DFT results

Compound; Theory; Remark; Result
a-Al0.6Hf0.4O1.7/4H-SiC; r2SCAN with hybrid band edges; a learned potential made the glass; valence band offset (VBO, barrier for holes from 4H-SiC into Al0.6Hf0.4O1.7) 2.73 eV
a-ZrO2 covered by CoIr; r2SCAN with HSE06 band edges; "a learned potential made the glass; doubtful"; φ_Bp 3.20 eV
a-Al0.6Ca0.4O1.3/gallium nitride; r2SCAN with hybrid band edges; a learned potential made the glass; valence band offset (VBO, barrier for holes from GaN into Al0.6Ca0.4O1.3) 1.27 eV
monoclinic molybdenum ditelluride (001)/lead selenide (100); r2SCAN+rVV10 with HSE06 band edges; this method failed a lab check: a barrier's change between two metals on one substrate; φ_Bp -0.0512 eV